Computed values

Crystal, Space group, Method, Calculated band gap [eV]
SeOH₂, "Pca2₁, No. 29", rev-vdW-DF2, 1.95